With DD-PBE0 on HSE06 geometries, we obtain for Cl on O's site next to Ge on Al's site in α-Al2O3 [R-3c] (charge -1, spin 1/2, about C1 symmetry, nucleus: Al with 6 O at 1.87 to 2.06 Å, 2.82 Å from the atom with the most spin) a ²⁷Al CQ of 3.10 MHz and a ∫(ρ↑ − ρ↓) dV over the atom's Voronoi cell of 0.063 electrons.
Calculations on a Fe_Al center in wurtzite AlN (charge 0, spin 5/2, about C3v symmetry, nucleus: Al with 4 N at 1.88 to 1.90 Å, 3.12 Å from the atom with the most spin, mean of 9 alike) with DD-PBE0 on HSE06 geometries yield a ²⁷Al CQ of 1.76 MHz and a ∫(ρ↑ − ρ↓) dV over the atom's Voronoi cell of 0.010 electrons.